First-principles data

Q: What does HSE06 hybrid DFT give for holes in AlSmGe [I4_1md]?
A: The S (900 K, doping 1e+18 cm⁻³) is 9 μV/K, the S (900 K, doping 1e+19 cm⁻³) is 12 μV/K, the S (900 K, doping 1e+20 cm⁻³) is 38 μV/K and the S (900 K, doping 1e+21 cm⁻³) is 80 μV/K.

Q: What does HSE06 + spin-orbit coupling give for holes in Ca3SiO [Imma]?
A: The S (900 K, doping 1e+18 cm⁻³) is 251 μV/K, the S (900 K, doping 1e+19 cm⁻³) is 364 μV/K, the S (900 K, doping 1e+20 cm⁻³) is 191 μV/K and the S (900 K, doping 1e+21 cm⁻³) is 71 μV/K.